DFT results

We ran r²SCAN on Ga diffusion via vacancies in divanadium nitride (space group P-31m, No. 162) (substituting for V, as a complex with a vacant V site) and found that its Bader charge on Ga at the saddle point is 0.25 e, its m_Ga at the TS is 0 Bohr magnetons, its relaxation volume ΔV_rel at the transition state is 2.3 Å^3, its minimum Ga-N distance at the transition state is 2.10 angstrom and its minimum Ga-V distance at the transition state is 2.58 angstrom. When the complex formed by a B-for-Ga substitution and an As antisite on the Ga site (BGa–AsGa) in gallium arsenide (charge state 0) is calculated with r²SCAN, the mean Bader charge on 2 Ga atoms at 3.4 Å from the defect centre is 0.66 e, the Bader charge of one As atom 4.0 Å from the defect center is -0.52 e, the Bader charge of one As atom 4.6 Å from the defect center is -0.59 e, the mean Bader charge on 2 Ga atoms at 5.1 Å from the defect centre is 0.66 e, the mean Bader charge on 2 Ga atoms at 5.2 Å from the defect centre is 0.66 e and the Bader charge of one Ga atom 5.9 Å from the defect center is 0.65 e. When amorphous Ru46W28N26 with one Ru atom replaced by Ga (mean value over the sites sampled) is calculated with r²SCAN (remark: a learned potential made the glass), the Bader effective charge of Ga, positive for electron loss is 0.53 e, the volume of the Bader basin of Ga is 11.3 Å^3, the μ(Ga) is 0 Bohr magnetons and the nearest-neighbor distance of Ga is 2.13 angstrom. We ran r²SCAN on a S-for-O substitution (SO) in beta-gallium(III) oxide (charge state +4, at the O site coordinated by 3 Ga at 1.84–1.94 Å) (remark: metastable, as the same atoms form a lower defect) and found that its Bader charge of one Ga atom 2.9 Å from the defect center is 1.95 e, its Bader charge of one O atom 2.9 Å from the defect center is -1.26 e, its Bader charge of one O atom 3.0 Å from the defect center is -1.29 e, its Bader charge of one O atom 3.1 Å from the defect center is -1.29 e, its Bader charge of one Ga atom 3.1 Å from the defect center is 1.91 e and its Bader charge of one O atom 3.2 Å from the defect center is -1.26 e. When a Ga-for-Ta substitution (GaTa) in TiTaN2 (space group I41/amd, No. 141) (chemically ordered alloy) is calculated with r²SCAN, the QTAIM atomic charge q(Ga) is 1.74 e, the Ga magnetic moment is 0 Bohr magnetons, the defect relaxation volume is -1.2 Å^3 and the d_min(Ga-N) is 2.04 angstrom. We ran r²SCAN on Ga diffusion via vacancies in RuTi (space group Pm-3m, No. 221) (on the Ti sublattice, in a pair with one Ti vacancy) and found that its QTAIM charge of Ga in the ground-state configuration is 0.25 e, its μ(Ga) in the lowest-energy state is 0 Bohr magnetons, its relaxation volume in the lowest-energy state is -8.2 Å^3, its d_min(Ga-Ru) in the lowest-energy configuration is 2.67 angstrom and its d_min(Ga-Ti) in the lowest-energy configuration is 3.00 angstrom. We ran r²SCAN on Ga migration by the interstitial mechanism in MoN (space group Pnma) (axes b < c < a) and found that its Bader charge on Ga at the saddle point is 0.69 e, its m_Ga at the TS is 0 Bohr magnetons, its relaxation volume ΔV_rel at the transition state is 21.4 Å^3, its minimum Ga-N distance at the transition state is 1.78 angstrom and its minimum Ga-Mo distance at the transition state is 2.26 angstrom.